crystal & method & result \\
\hline
P4/nmm CuMnAs(110) on P63/mmc Ta4AlC3(0001) & r²SCAN+rVV10 & W$_{sep}$ 3.35 J/m^2; minimum interfacial distance 2.61 Å; work function difference (film minus the substrate) -0.79 eV \\
Ba(110) on HfO2(110) (polar orthorhombic hafnia structure) & r²SCAN+rVV10 & separation between the metal and substrate slabs 2.10 Å \\